Simulation summary

GGA-PBEsol gives TiZr2N [Immm, #71] (cell parameters taken from HfZr2N) an electronic density of states near the Fermi level (within about 0.2 eV) of 0.690 states/eV per atom and an avg. Fermi velocity v_F of 3.025 10⁵ m/s.
r²SCAN predicts that In2CuGa3O6 [C2/m, #12] (-1.5% isotropic strain within the (001) plane) has a calculated band gap E_g of 0.00 eV.
GGA-PBEsol gives IrCoSi2 [Pmn21, #31] a formation energy from the elements of -0.66 eV/atom.
PET-OMat-S (machine-learned potential) predicts that Au7Cu [Fm-3m, #225] has a polycrystalline longitudinal sound velocity of 2.892 km/s, a S-wave velocity of the polycrystalline material of 0.786 km/s and a Debye temperature (elastic) of 103.3 K.
GGA-PBEsol gives TaNbPd2 [P4/mmm] a wavenumber of the lowest-lying optical phonon at the Brillouin zone centre (negative if imaginary) of 101.6 cm⁻¹.
r²SCAN predicts that Sc2CuAl [Amm2, #38] has an electronic density of states near the Fermi level (within about 0.2 eV) of 0.800 states/eV per atom, an avg. Fermi velocity v_F of 3.103 10⁵ m/s, a direction-averaged ω_p of 3.597 eV and a direction-averaged resistivity scaling figure of merit (ρ_0λ) of 14.19 10⁻¹⁶ Ω m².
SevenNet-l3i5 (machine-learned potential) predicts that Sr2AgAuPd2Si4 [C222, #21] has a VRH shear modulus G of 30.61 GPa, a Hill Young's modulus E_H of 82.24 GPa, a Poisson's ratio (Hill) of 0.343, a polycrystalline longitudinal sound velocity of 4.326 km/s, a S-wave velocity of the polycrystalline material of 2.113 km/s and a Debye temperature (elastic) of 262.5 K.
GGA-PBEsol predicts that TaTiRu3 [Cmcm, #63] has an electronic density of states near the Fermi level (within about 0.2 eV) of 0.489 states/eV per atom, a VRH shear modulus G of 103.4 GPa, a Hill Young's modulus E_H of 273.1 GPa, a Poisson's ratio (Hill) of 0.320, a polycrystalline longitudinal sound velocity of 5.711 km/s and a S-wave velocity of the polycrystalline material of 2.937 km/s.
r²SCAN predicts that AgScS2 [I-42d] has a conduction-band effective mass of 0.93 m_e.
HSE predicts that Sc2GeTe [R-3m, #166] has an electronic density of states near the Fermi level (within about 0.2 eV) of 0.105 states/eV per atom.
GGA-PBEsol predicts that B4P2AsSb [P3m1, #156] has a wavenumber of the lowest-lying optical phonon at the Brillouin zone centre (negative if imaginary) of 95.52 cm⁻¹.
PET-OMAD-S+D3(BJ) (machine-learned potential) predicts that Cs2TlCl3 [Immm, #71] (+1.5% isotropic strain within the (001) plane) has a strain energy E_s of 1.423 meV/atom and an avg. in-plane stress (+ = tension) of 0.420 GPa.